Computed values

LiZn (P42/mmc) was studied in GGA-PBE (remark: doubtful: it includes the strain energy of another functional's geometry), where its configurational energy (Fd-3m ordering taken as zero) equals 40.08 meV per atom.
Within PET-MAD-S 1.6 (machine-learned potential), NaTl (No. 123) (ordered Pm-3m structure) (remark: doubtful) is found to have a configurational energy (Fd-3m ordering taken as zero) of 22.55 meV per atom.